Calculated properties

At the PET-OMat-S (machine-learned potential) level, ordered TiTa<sub>0.5</sub>Nb<sub>0.5</sub>Ru<sub>4</sub>Al<sub>2</sub> (I4/mmm) shows a shear modulus (Hill average) of 99.76 GPa, a Young's modulus (Hill average) of 259.1 GPa, a highest zone-centre vibration of the computed cell of 345.7 cm⁻¹ and an energy of mixing from TiTaRu4Al2 and TiNbRu4Al2 in the P4/mmm structure of 0.026 meV/atom.
According to Stillinger-Weber (force field), ordered ZnS<sub>0.5</sub>Se<sub>0.375</sub>Te<sub>0.125</sub> (Pm) has a shear modulus (Hill average) of 31.85 GPa, a Young's modulus (Hill average) of 84.42 GPa and a highest zone-centre vibration of the computed cell of 442.0 cm⁻¹.